Simulation summary

At the r2SCAN+rVV10 level, Sc/Nb co-substituted Pca2₁ Hf0.5Zr0.5O2 (Sc on 12.5% of cation sites, Nb on 12.5% of cation sites) (zero pressure, one Hf12Zr12Sc4Nb4O64 SQS) shows a Nb effective coordination number of 6.4, an average length of bonds to Nb of 2.040 angstrom, an O effective coordination number of 3.3 and an average length of bonds to O of 2.120 angstrom.